Simulation summary

rev-vdW-DF2 on r2SCAN+rVV10 geometries predicts that one Ar atom on free-standing monolayer h-BN with a triangular 16-atom hole (ten B and six N) whose 12 rim atoms are replaced by O (relaxed defect asymmetric between its two sides, one designated the upper) (remark: r2SCAN+rVV10 missed its lab check on the few such cases measured) has an adsorption energy in the physisorption well on the upper side, negative if bound of -0.079 eV. optB86b-vdW on r2SCAN geometries predicts that Ta on Al's site in NbAl3 in I4/mmm (the lowest of the inequivalent sites) (remark: not checked against measurements) has a solution energy of Ta relative to bulk Ta and bulk Al of 1.37 eV. r2SCAN+rVV10//rev-vdW-DF2 gives BH3 on Ru(0001) precovered with C5HF6O2 (hfac) at 1.3 per nm² (1.59 nm² cell, hfac: hexafluoroacetylacetonate) (remark: the same calculation in rev-vdW-DF2 missed its lab check on clean surfaces) a surface binding energy of the adsorbate, Eb (negative if bound) of -3.39 eV. HSE06 predicts that polar orthorhombic (space group No. 29) HfO2 with Mg on 3.12% of cation sites, compensating V_O on 1.56% and uncompensated V_O on 1.56% of O sites (zero external stress, one Hf31MgO62 SQS supercell, one domain, index 1 for the long axis and 3 for the polar axis, pointing along P relative to fluorite) (remark: not checked against measurements) has a piezoelectric coefficient e33 of -1.24 C m⁻², a piezoelectric coefficient e31 of -1.63 C m⁻², a piezoelectric coefficient e32 of -1.29 C m⁻², a piezoelectric coefficient e15 of -0.28 C m⁻² and a piezoelectric coefficient e24 of 0.55 C m⁻². B2GP-PLYP-D3(BJ)//ωB97X-D3(BJ) gives the gas-phase dissociative electron attachment e⁻ + Zr(NMe2)3(O2CH) → Zr(NMe2)2(O2CH) + NMe2⁻ (remark: not checked against measurements) a thermochemical reaction threshold ΔE(0 K) of 3.47 eV. RPBE on rescaled rev-vdW-DF2 geometries gives C substituting for one Ti atom in the first layer of the Ti(0001) surface (optimized geometry has C off its nominal site) (remark: the same calculation in rev-vdW-DF2 missed its lab check on pure metals; magnetic, but relaxed without spin) a reaction energy for C substitution on the Ti site, consuming CH4(g) and producing 2 H2(g) and Ti(s) of 1.11 eV. rev-vdW-DF2 gives an ordered monolayer of the amine C4H11N (R-NH2 → RNH2*, R = butyl) on bare CoSi2(111), ending in a Si-Co-Si trilayer (3.28 molecules/nm², 2 per cell) (remark: this kind of calculation missed its lab check; such tilts were far too large; not every molecule is bonded to the surface) an average angle between the molecular tails and the surface normal of 72 degrees. PBEsol gives a single Mn atom adsorbed at an A-type, square-microfaceted step of Re(0001) (remark: functionals disagree on its spin) an adsorption energy difference between the foot of the step and the terrace (step minus terrace, negative if the step is favored) of -1.076 eV. r2SCAN on HSE06 geometries predicts that substitutional aluminum on the zirconium site adjacent to substitutional aluminum on the zirconium site in ordered Hf0.5Zr0.5O2 in Pc (polar orthorhombic phase, alternating Hf/Zr (001) layers, charge state -1, S = 1/2, approximately C1 symmetry) (remark: this charge is never the stable one) has a total spin-up minus spin-down population of the Al atoms of -0.01 electrons, a total spin-up minus spin-down population of the Hf atoms of -0.01 electrons, a total spin-up minus spin-down population of the O atoms of 1.02 electrons and a total spin-up minus spin-down population of the Zr atoms of 0.00 electrons. optB86b-vdW gives AbA-BcB-CbC-BaB-stacked 4-layer WSe2 (registry given bottom first, anions in caps) (remark: not checked against measurements; sensitive to the choice of valence shells) an interlayer binding energy Eb per interface of 25.00 meV/Å². r2SCAN gives Ag diffusion along the Σ7(321)[-111] STGB in fcc Rh (remark: this method missed its lab check) a segregation energy, E_seg, with respect to the most stable bulk site in Rh (negative for attraction) of -0.30 eV. HSE06 (relaxed in HSE06) gives interstitial hydrogen in amorphous indium gallium zinc oxide (In:Ga:Zn = 2:1:3) (162-atom cell, configuration 3, Fermi energy at the conduction band edge, ½H2 reference) (remark: a learned potential made the glass; the activation energy is too high, to judge by measurements) an E_f + Em (lowest formation energy, long-range migration barrier), q = +1 of 0.23 eV. rev-vdW-DF2 gives the transition state for N penetration into the Al-terminated NiAl(100) surface (N areal density 1.5 nm⁻², path endpoints: lowest-energy subsurface sites ≤ 2.15 Å and 2.15–4.3 Å deep) (remark: run without spin, though it may be magnetic) a lower of the two N vibrational frequencies perpendicular to the path (host atoms fixed) of 551 1/cm and a N vibrational frequency (higher of two transverse modes, frozen lattice) of 737 1/cm. HSE06 gives S on O's site next to a vacancy of O in beta-Ga2O3 in C2/m (on the O site with 3 Ga neighbours at a mean 1.91 Å and the O site with 3 Ga neighbours at a mean 1.91 Å, net spin 0 μB at charge +2 and 1 μB at charge +1, in a metastable form at charge +2) (remark: one charge is never the lowest (negative U); one vibration describes it poorly; the host also self-traps holes; from an extrapolated curve; such barriers missed their lab check, and real ones can be far lower) a hole capture barrier from Marcus theory (initial charge state +1) of 0.40 eV. r2SCAN+rVV10 predicts that a gain peak (mostly the bend of OH bonded to Si and Zn) in the infrared difference spectrum (after less before, reacting groups only, field normal to the surface, 20 cm-1 line width) of the step Zn-O-H* + Hf(NMe2)4 → Zn-O-Hf(NMe2)3* + HNMe2 (earlier: ZnMe2 binds at O-H and loses Me as CH4, then H2O replaces the grafted group's Me with OH, releasing CH4) on hydroxylated (101) face of α-cristobalite SiO2 with 4.9 OH nm⁻² present as single silanols (in-plane cell area of 1.6 nm²) (remark: such values missed their lab check in r2SCAN+rVV10; the product may have lower forms) has an ω_harm of 1053 1/cm. one-shot HSE06 on r2SCAN+rVV10 orbitals and geometries predicts that a slab model of the orthorhombic Pca21 ZrO2 (111) surface (free-standing, 6 cation layers) (c-axis polarization, 1×2 cell (92 Å²) containing 1 O vacancy and 2 Al in place of Zr, the dopants in the outermost cation plane on the P− side, with 2 OH⁻ adsorbed on P+ and 2 H⁺ on P−) (remark: not checked against measurements; includes a lasting rearrangement of the host) has an Al solution energy referenced to α-Al2O3 and m-ZrO2 of 0.502 eV per Al.